Formula & System & Theory & Remark & ¹¹⁵In quadrupolar coupling constant C_Q [MHz] \\
\hline
InGaZnO4 in the amorphous state & In atom (bonded to 6 O; 2.85 Å from the defect) at interstitial H (charge -1; as a hydroxyl; nearest metals Ga at 2.6 Å, Zn at 2.6 Å, Zn at 2.8 Å, In at 2.9 Å and In at 3.1 Å) & LAK on r²SCAN geometries & such values missed their lab check, which had only other elements; a learned potential made the glass; metals trap two of the electrons, and in HSE06 such forms are almost never as stable as charge +1 & 161 \\